Task: estimate the PET-OMat-S (machine-learned potential) result for Ga3Al5N7Sb in P3m1 (remark: without LO-TO splitting).
Answer: highest zone-center phonon 784 cm-1

Task: estimate the DFT (r2SCAN) result for ordered Nb2W2.5Mo0.5 in P4/mmm.
Answer: volume 16.6 Å³/atom

Task: estimate the DFT (PBEsol) result for NiPtAgCuRu4 in Pmm2.
Answer: formation energy 0.38 eV/atom

Task: estimate the DFT (LDA) result for Cd2K2SrTe4 in C2/m (remark: doubtful: it includes the strain energy of another functional's geometry).
Answer: formation energy -0.92 eV/atom

Task: estimate the hybrid DFT (HSE06) result for BrPPbSr in R3m.
Answer: formation energy -1.21 eV/atom

Task: estimate the PET-OMat-S (machine-learned potential) result for CaCu5AlGa in Cmcm (remark: without LO-TO splitting).
Answer: highest zone-center phonon 301 cm-1

Task: estimate the hybrid DFT (HSE06) result for Al3As3In4P4 in R3m (at a pressure of 1 GPa).
Answer: computed smallest direct gap 1.649 eV

Q: What does SCAN+rVV10 give for Ag4MgTi in Cmmm (uniaxial [100] strain of +1.5%, laterally clamped)?
A: The density of states within about 0.2 eV of the Fermi level is 0.438 states/eV per atom.